Calculated properties

Task: estimate the r2SCAN result for SrCa3Al3Si5 (P3m1, No. 156).
Answer: spread of the superconducting gap over the Fermi surface in r2SCAN 90 %, coherence length without defects in r2SCAN 204 nm, London penetration depth without defects in r2SCAN 79 nm, product of λ and the phonons' mean square energy in r2SCAN 251 meV² and logarithmic mean energy of the phonons that couple in r2SCAN 14.8 meV

Task: estimate the r2SCAN result for Ra8Hg4Sn3Bi (P4/mmm).
Answer: spread of the superconducting gap over the Fermi surface in r2SCAN 190 %, coherence length without defects in r2SCAN 548 nm, London penetration depth without defects in r2SCAN 104 nm, product of λ and the phonons' mean square energy 16 meV² and logarithmic mean energy of the phonons that couple in r2SCAN 3.5 meV

Task: estimate the r2SCAN result for HoOsB2 (Pnma).
Answer: spread of the superconducting gap over the Fermi surface in r2SCAN 46 %, coherence length without defects in r2SCAN 50 nm, London penetration depth without defects in r2SCAN 131 nm, product of λ and the phonons' mean square energy in r2SCAN 910 meV², logarithmic mean energy of the phonons that couple in r2SCAN 23.8 meV and thermodynamic critical field at 0 K 39 mT

Task: estimate the r2SCAN result for PrZn2 (Imma, No. 74).
Answer: spread of the superconducting gap over the Fermi surface in r2SCAN 30 %, coherence length without defects in r2SCAN 60 nm, London penetration depth without defects in r2SCAN 69 nm, product of λ and the phonons' mean square energy in r2SCAN 114 meV² and logarithmic mean energy of the phonons that couple 9.8 meV

Q: What does r2SCAN give for PmPt2B2C (P4/mmm, No. 123)?
A: The spread of the superconducting gap over the Fermi surface in r2SCAN is 70 %, the coherence length without defects in r2SCAN is 36 nm, the London penetration depth without defects in r2SCAN is 52 nm, the product of λ and the phonons' mean square energy in r2SCAN is 1500 meV² and the logarithmic mean energy of the phonons that couple in r2SCAN is 23.5 meV.

Task: estimate the r2SCAN result for HfTa2Nb5 (R3m, No. 160).
Answer: spread of the superconducting gap over the Fermi surface in r2SCAN 23 %, coherence length without defects in r2SCAN 20 nm, London penetration depth without defects in r2SCAN 54 nm, product of λ and the phonons' mean square energy in r2SCAN 271 meV², logarithmic mean energy of the phonons that couple in r2SCAN 13.1 meV and depairing current density without defects 174 MA/cm²

Task: estimate the r2SCAN result for Nb2RuB2 (P4/mnc, No. 128).
Answer: spread of the superconducting gap over the Fermi surface in r2SCAN 35 %, coherence length without defects 62 nm, London penetration depth without defects in r2SCAN 80 nm, product of λ and the phonons' mean square energy in r2SCAN 602 meV² and logarithmic mean energy of the phonons that couple in r2SCAN 24.7 meV

Task: estimate the r2SCAN result for Mg3B4O (P3m1, No. 156).
Answer: spread of the superconducting gap over the Fermi surface in r2SCAN 178 %, coherence length without defects in r2SCAN 20 nm, London penetration depth without defects in r2SCAN 58 nm, product of λ and the phonons' mean square energy in r2SCAN 3172 meV² and logarithmic mean energy of the phonons that couple in r2SCAN 56.8 meV

Q: What does r2SCAN give for Sc3Ti5N8 (R-3m)?
A: The spread of the superconducting gap over the Fermi surface in r2SCAN is 61 %, the coherence length without defects in r2SCAN is 134 nm, the London penetration depth without defects in r2SCAN is 47 nm, the product of λ and the phonons' mean square energy in r2SCAN is 1037 meV² and the logarithmic mean energy of the phonons that couple is 34.1 meV.